formula	space group	system	theory	result
Pb5S2Se3	I4/mmm	-1.5% biaxial strain in the (001) plane	evGW0@r2SCAN	computed smallest valence-to-conduction band gap at the same k-point 0.621 eV
Zr3Mo	Immm	-	HSE03	lowest ω_opt(Γ) (< 0 if imaginary) -38.98 1/cm